Computed values

Q: What does r²SCAN give for Co2WAl (Fm-3m)?
A: The largest local moment is 1.37 μB, the spontaneous magnetization is 0.68 T, the magnitude of the spin polarisation of the Fermi-level density of states is 88 % and the energy change from FM to the most stable non-FM ordering is 101 meV per magnetic atom.